Within r²SCAN, a (100)-oriented surface of Pd6SnTe2 in No. 107 (film 8.0 angstroms in thickness) is found to have a mean NN distance of 2.648 angstrom, a z_max − z_min of the slab's atomic positions of 7.095 angstrom and a minimum interatomic distance of 2.577 angstrom.
Within r²SCAN, a (100)-oriented surface of Ta2Si in No. 62 (film 16.8 angstroms in thickness) is found to have a mean NN distance of 2.564 angstrom, a z_max − z_min of the slab's atomic positions of 15.61 angstrom and a minimum interatomic distance of 2.475 angstrom.